{"compound": "originally adsorbate-free amorphous InGaZnO4 following oxygen-to-chlorine exchange (6.0 O removed per nm², 2 Cl added per O removed)", "system": "reaction O(surface) + Cl2(g) → 2 Cl(surface) + 1/2 O2(g), surface unit cell of 1.16 nm²", "method": "r²SCAN+rVV10", "remark": "not checked against measurements; a rebuilt layer, which a real surface needn't reach; one patch of a glass that a learned potential made", "average reaction energy from zero to this coverage [eV]": -1.47}
{"compound": "α-quartz SiO2(0001) after exchange of 2.8 O/nm² for F at a F:O ratio of 2:1, starting from the bare siloxane termination", "system": "surface unit cell of 1.44 nm²", "method": "rev-vdW-DF2//r²SCAN+rVV10", "remark": "a rebuilt layer, which a real surface needn't reach", "shift of the vacuum level from the unmodified surface, relative to the potential deep in the slab [eV]": 0.36}